Computed values

| crystal | symmetry | case | method | remark | result |
|---|---|---|---|---|---|
| MgGeP2 | I-42d | - | DFT-PBEsol | - | average electron effective mass 0.35 m0 |
| Sn2MnSe3S3 | Cm, monoclinic | +1% (001) biaxial strain | hybrid DFT (HSE06) | - | largest local magnetic moment (spin contribution) 3.736 μ_B |
| MgAg2SiTe4 | I-42m, tetragonal | - | PET-OMAD-S (machine-learned potential) | without LO-TO splitting | top zone-centre optical mode 346 1/cm |
| Ca3SiO | Pnma | -0.75% uniaxial strain along [100] | DFT (r2SCAN) | - | total energy per atom referenced to zero strain 0.528 meV atom⁻¹; σ_uniaxial (tensile > 0) -0.970 GPa |